Task: estimate the r2SCAN result for amorphous gallium zinc oxide (1:5 Ga:Zn) with one O replaced by N (charge +1, as N bonded to an O, with O bonded to Zn at 1.95 Å, Zn at 1.97 Å, and N bonded to Zn at 1.91 Å, Zn at 1.95 Å, Zn at 1.96 Å) (remark: a learned potential made the glass).
Answer: r(O–N) 1.522 Å, highest defect-mode frequency in the harmonic, fixed-host approximation 778 1/cm, net charge on that O (Bader partitioning) -0.90 e and net charge on that N (Bader partitioning) -0.85 e